First-principles data

crystal, space group, case, functional, result
CeLaBr6, "P-6, #174", +2% strain applied along the [11-20] axis, DFT (PBE), lattice constant c 4.386 Å; calculated density 4.858 g/cm³; mean nearest-neighbour (NN) spacing 3.066 Å; shortest Br–neighbor distance in the first coordination shell 3.052 Å; longest Br–X distance (X = first-shell neighbor) 3.760 Å; avg. transverse strain εT -0.456 %
InTe, -, "two-dimensional (2D) nanosheet, uniaxial strain εyy = +0.5%, y in-plane and ⊥ shortest lattice vector", DFT (PBE), mean nearest-neighbour (NN) spacing 2.855 Å; z_max − z_min of the atomic positions 5.592 Å; shortest In–neighbor distance in the first coordination shell 2.825 Å; longest In–X distance (X = first-shell neighbor) 2.889 Å; in-plane strain perpendicular to the loading direction -0.119 %
MgPb3S4, "R-3m, #166", -, DFT (PBEsol), calculated energy band gap 0.2 eV
Ge2C, "P3m1, #156", -, WC, density of states N(E) averaged over approximately EF ± 0.4 eV 0.148 states/eV per atom